| formula | symmetry | experimental value | theory | result |
|---|---|---|---|---|
| BaGa₂Se₄ | Cccm | density = 4.78 g/cm³ (SrAl2Se4 type, directly measured density) | r²SCAN+rVV10 | crystallographic density D_x 4.91 g/cm^3; E_compound − E_competing phases -29 meV per atom; cohesive energy E_c 4.00 eV atom⁻¹ |
| Ir₃PtBe₄ | Im3̄m | - | r2SCAN | crystallographic density D_x 15.38 g/cm^3; E_compound − E_competing phases 5 meV per atom; cohesive energy E_c 5.94 eV atom⁻¹; DOS at E_F 0.50 per eV per atom |